Calculated properties

With harmonic transition-state theory on RPBE//rev-vdW-DF2, we obtain for the reaction cyclo[C(CC)CCCHCHCH]* → cyclo[C(C)CCCHCHCH]* + C* on Ru(10-15) a decadic logarithm of the forward rate coefficient in s⁻¹ at 200 °C of -2.5, a decadic logarithm of the forward rate coefficient in s⁻¹ at 300 °C of 0.2, a decadic logarithm of the forward rate coefficient in s⁻¹ at 400 °C of 2.2 and a 300 °C reverse rate constant per site at unit coverages, log10(k/s⁻¹) of -0.9.
Calculations on SiI<sub>2</sub>* → SiI* + I* on Mo(111) with harmonic transition-state theory on rev-vdW-DF2 (remark: this method missed its lab check on barriers; the path may rise further; only an estimate, as no saddle converged; a reactant or product has no intact minimum; further bonds break past the saddle) yield a decadic logarithm of the forward rate coefficient in s⁻¹ at 200 °C of 12.2, a decadic logarithm of the forward rate coefficient in s⁻¹ at 300 °C of 12.2, a decadic logarithm of the forward rate coefficient in s⁻¹ at 400 °C of 12.2 and a log10 of the reaction probability per gas-surface collision at 300 °C of 0.0.
Calculations on the surface reaction EtCpH(ads) → EtCp(ads) + H(ads) on Ir(111) (EtCpH: 1-ethylcyclopentadiene) with harmonic transition-state theory on rev-vdW-DF2 (remark: this method missed its lab check on barriers) yield a decadic logarithm of the forward rate coefficient in s⁻¹ at 200 °C of 7.4, a decadic logarithm of the forward rate coefficient in s⁻¹ at 300 °C of 8.4, a decadic logarithm of the forward rate coefficient in s⁻¹ at 400 °C of 9.2, a 300 °C reverse rate constant per site at unit coverages, log10(k/s⁻¹) of 3.7 and a log10 of the reaction probability per gas-surface collision at 300 °C of 0.0.
Calculations on the splitting of adsorbed C2 into 2 adsorbed carbon atoms on the (110) face of CoSi<sub>2</sub> terminated by cobalt and silicon with harmonic transition-state theory on optB88-vdW//rev-vdW-DF2 (remark: the same calculation in rev-vdW-DF2 missed its lab check on barriers; the surface itself rearranges) yield a decadic logarithm of the forward rate coefficient in s⁻¹ at 200 °C of -3.1, a decadic logarithm of the forward rate coefficient in s⁻¹ at 300 °C of -0.3, a decadic logarithm of the forward rate coefficient in s⁻¹ at 400 °C of 1.7 and a 300 °C reverse rate constant per site at unit coverages, log10(k/s⁻¹) of 5.7.
Calculations on the reaction Ti(N(CH3)2)2(HCl)NCl* → Ti(N(CH3)2)2NCl* + HCl* on N/Ti-terminated TiN(100) with harmonic transition-state theory on rev-vdW-DF2 (remark: this method missed its lab check on barriers; the barrier may be far too high, as the path may not begin at the reactant's lowest pose; a reactant or product has no intact minimum) yield a decadic logarithm of the forward rate coefficient in s⁻¹ at 200 °C of 5.4, a decadic logarithm of the forward rate coefficient in s⁻¹ at 300 °C of 6.9 and a decadic logarithm of the forward rate coefficient in s⁻¹ at 400 °C of 8.0.